Computed values

Within r²SCAN, a lanthanum substitutional on scandium (La_Sc) in Sc2IrNi3 (R-3m) (sublattice concentration 1/8) is found to have an electronic DOS in a window of about ±0.4 eV centered on the Fermi energy of 0.799 states/eV per atom.
TiMoSe4 (Cm) was studied in r2SCAN+D3(BJ), where its electronic DOS in a window of about ±0.4 eV centered on the Fermi energy equals 0.559 states/eV per atom.
Within HSE12s, Mg substituting for In in LaCuIn (P31m) (1 in 9) is found to have an electronic DOS in a window of about ±0.4 eV centered on the Fermi energy of 0.612 states/eV per atom.
BaIr2BP (I4mm) was studied in vdW-DF, where its electronic DOS in a window of about ±0.4 eV centered on the Fermi energy equals 0.280 states/eV per atom.